DFT results

AM05 predicts that the (100) surface plane of tetragonal HfO2 (slab thickness = 8.9 Å) has an E_vac − E_CBM of 1.56 eV. Experimentally, HfO2 (phase not stated) has an electron affinity of 2.7 eV.
HSE gives W3MoSe8 (#25) a calculated largest gap near E_F of 1.294 eV and a calculated electronic gap between occupied and empty levels of 1.294 eV.
GGA-PBE predicts that the (11-20) surface plane of Sr2Cl2BrI (#160) (slab thickness = 7.2 Å) has a surface energy γ of 0.26 J/m2.
PBEsol+D3(BJ) gives the (010) surface plane of MgCdSe2 (#31) (slab thickness = 8.5 Å) (remark: doubtful: it includes the strain energy of another functional's geometry) a surface energy γ of 0.60 J/m2.
revPBE+D3(BJ) gives InGaAlN3 (#4) a calculated electronic band gap of 1.87 eV.
RPBE gives SiGe (Imm2) a calculated electronic gap between occupied and empty levels of 0.066 eV.
GGA-PBE gives the (100) surface plane of SrIn2Al2 (#44) (slab thickness = 4.7 Å) a work function φ of 3.84 eV.
GGA-PBEsol predicts that the (110) surface plane of Cu (slab thickness = 6.3 Å) (remark: doubtful) has an electronic DOS in a window of about ±0.2 eV centered on the Fermi energy of 0.354 states/eV per atom.
r²SCAN gives a neutral Nb vacancy in Hf2ZrNbN4 (Cmmm) (32-atom cell) an electronic DOS in a window of about ±0.4 eV centered on the Fermi energy of 0.282 states/eV per atom.
HSE06@PBE predicts that a two-dimensional structure of WSTe (#160) (thickness of 2 layers) has a calculated electronic band gap of 0.57 eV.
GGA-PBE predicts that a two-dimensional structure of 3R-MoSSe (#160) (thickness of 4 layers) (remark: doubtful) has a work function φ of 3.51 eV.
GGA-PBE gives a neutral missing O atom (5-fold site) in YNiO3 (#62) (40-site supercell) a maximum site-projected spin moment of 0.999 μ_B.
r²SCAN predicts that TiAl2 (I41/amd) has an electronic DOS in a window of about ±0.4 eV centered on the Fermi energy of 0.423 states/eV per atom.
r²SCAN gives A15 Nb3Ge a length of lattice vector a of 5.145 angstrom. Experimentally, Nb3Ge (Pm-3n) has a = 5.158 Å (A15, neutron irradiated to 2.1e19 n/cm2, disordered, X-ray diffraction).
HSE06@PBE gives GaBP2 (R3m) a calculated electronic band gap of 1.19 eV.
GGA-PBE gives Au substituting for Zn in ZnTlGaO4 (R3m) (1 in 4) (remark: doubtful: it includes the strain energy of another functional's geometry) a substitution energy E_sub of 4.45 eV.
GGA-PBE gives the (110) surface of Ag (Fm-3m) (8.5 Å film) (remark: doubtful) an electronic DOS in a window of about ±0.2 eV centered on the Fermi energy of 0.321 states/eV per atom.
PET-OMat-S (machine-learned potential) gives the (100) surface plane of ZrFePdSi2 (#119) (slab thickness = 5.8 Å) a surface energy γ of 1.92 J/m2.
optB88-vdW gives Ag4Cu4ZnCd3 (#25) (remark: doubtful: it includes the strain energy of another functional's geometry) an AgCuCd–AgCuZn mixing energy (Imma endmembers as reference) of 0.875 meV/atom.
RPBE gives the (010) surface plane of TiGeSi (#43) (slab thickness = 4.3 Å) (remark: doubtful: it includes the strain energy of another functional's geometry) a surface energy γ of 1.36 J/m2.
GGA-PBEsol gives the (010) surface plane of CoFe (#65) (slab thickness = 11.9 Å) an electronic DOS in a window of about ±0.2 eV centered on the Fermi energy of 0.920 states/eV per atom, a degree of spin polarisation around E_F of -64.60 % and a maximum site-projected spin moment of 2.820 μ_B.
PET-OMat-S (machine-learned potential) gives YTe3 (#63) (remark: doubtful: it includes the strain energy of another functional's geometry) a formation enthalpy of -0.91 eV/atom.
GGA-PBE gives a neutral missing C atom in a sheet of GeC (32-site supercell) (remark: doubtful) an E_vac − E_CBM of 4.15 eV.
GGA-PBEsol gives ScAlN2 (P4/mmm) a G_VRH of 177.7 GPa, a VRH Young's modulus of 422.6 GPa, a ScN–AlN mixing energy (Fm-3m endmembers as reference) of 190.7 meV/atom, a Voigt-Reuss-Hill Poisson ratio ν_VRH of 0.190, a polycrystalline P-wave velocity of 10.54 km s⁻¹ and a polycrystalline transverse sound velocity of 6.526 km s⁻¹.
GGA-PBEsol predicts that HfTiO4 (#31) has a calculated largest gap near E_F of 3.362 eV and a calculated electronic gap between occupied and empty levels of 3.362 eV. Experiment gives HfTiO4 (orthorhombic, Pbcn) an optical gap of 3.42 eV (film, as deposited, indirect allowed transition, XPS Hf:Ti 0.48:0.52, optical absorption).
GGA-PBE predicts that a neutral missing O atom (site 4 of 4) in HfZrTi2O8 (#35) (24-site supercell) has a maximum site-projected spin moment of 0.547 μ_B.
r²SCAN predicts that a neutral Si vacancy (next to 6 Ni and 3 Pd) in PdNiSi (P31m) (27-atom cell, from the pure elements) (remark: doubtful: it includes the strain energy of another functional's geometry) has a defect formation energy of 3.75 eV.
GGA-PBEsol predicts that the (11-20) surface of Ga2NP (P3m1) (5.3 Å film) has a surface energy γ of 0.68 J/m2.
GGA-PBEsol gives YGaSc3N5 (#8) a density ρ of 5.194 g/cm3, an average nearest-neighbor distance ⟨d_NN⟩ of 2.158 angstrom, a mean Y–neighbor distance (6 nearest neighbors) of 2.327 angstrom and a mean Ga–neighbor distance (6 nearest neighbors) of 2.262 angstrom.
DFT-LDA predicts that Al4SbAs3 (#215) has a compression modulus of 69 GPa.
r2SCAN+rVV10 predicts that Pb substituting for Li in LiHS (Ama2) (1 in 16) has a net μ_spin per cell of 1 μ_B and a maximum site-projected spin moment of 0.191 μ_B.
r²SCAN gives the (101) surface of CuO (P42/mmc) (10.1 Å film) (remark: doubtful: it includes the strain energy of another functional's geometry) a surface energy γ of 0.81 J/m2.